| Formula | Space group | Case | Theory | Remark | Result |
|---|---|---|---|---|---|
| Cu2Ti3CrS8 | R-3m | neutral Cr-on-Ti antisite, 28-atom cell, from the pure elements | r2SCAN+rVV10 | not the ground state; doubtful: it includes the strain energy of another functional's geometry | defect formation energy 1.48 eV |
| CmCl3 | P6_3/m | (0001) surface, 6.2 Å film | HISS | - | magnetization M 1.75 μB per atom |
| SnCaBaP2 | Cmc2_1 | - | HSEsol | - | theoretical band-gap energy 1.10 eV |
| CoPdNi2 | P-6m2 | (11-20) surface, 6.4 Å film | r²SCAN | doubtful: it includes the strain energy of another functional's geometry | surface energy 1.97 J/m^2 |
| Ir4MgCd2Si | Amm2 | - | MACE-MPA-0 (machine-learned potential) | doubtful: it relaxed to a cell whose proportions differ from the given one's by over 8% | K0 168 GPa |
| Sc4Ag2CuAl | R-3m | (11-20) surface, 7.1 Å film | HISS | - | electron work function 3.75 eV |
| Ni10AlIn5 | Immm | - | GGA-PBEsol | - | formation energy -0.17 eV per atom |
| Sc3NbO | Pm-3m | neutral Nb-on-Sc antisite, 40-atom cell, from the pure elements | HSE | doubtful: it includes the strain energy of another functional's geometry | defect formation energy 0.15 eV |
| BiBaS2F | P4/nmm | (100) surface, 8.4 Å film | DFT-LDA | doubtful: it includes the strain energy of another functional's geometry | surface energy 0.48 J/m^2 |
| Ti6Al2N | Fm-3m | neutral Al vacancy, 36-atom cell | GGA-PBEsol | - | DOS near EF (about ±0.4 eV) 1.095 states/eV per atom |
| AlAuTa2 | I4/mmm | (100) surface, 9.7 Å film | r²SCAN | - | average nearest-neighbour interatomic distance 2.725 angstrom; film thickness (nucleus to nucleus) 7.705 angstrom; shortest interatomic contact 2.698 angstrom |
| NbFeBa2O6 | Fm-3m | - | PBEsol+SOC | not the ground state | magnetization M 0.49 μB per atom |
| PbAg2Br4 | C2/m | (010) surface, 11.2 Å film | HSE | - | conduction band minimum below the vacuum level 3.59 eV |
| Ti3MgC | Pm-3m | - | optB86b-vdW | - | DOS near EF (about ±0.4 eV) 0.673 states/eV per atom |
| IrUSi3 | I4mm | (100) surface, 4.1 Å film | PET-OMat-S (machine-learned potential) | - | surface energy 1.36 J/m^2 |
| rock-salt SrO | Fm-3m | Rb substituting for Sr, 1 in 16 | SOGGA11 | - | total spin magnetic moment of the cell 1.001 μ_B; largest atomic spin magnetic moment 0.120 μ_B |